Computed values

| Formula | Case | Theory | Quadrupole coupling eQVzz/h of ⁶⁷Zn [MHz] | Net spin on the atom (in its Voronoi cell) [electrons] |
|---|---|---|---|---|
| B4 zinc oxide | Zn vacancy next to a Mg dopant on a Zn site (V_Zn–Mg_Zn), charge -1, spin 1/2, about Cs symmetry, nucleus: Zn with 4 O at 1.96 to 1.98 Å, 3.55 Å from the atom with the most spin | PBEsol on HSE06 geometries | -0.75 | 0.002 |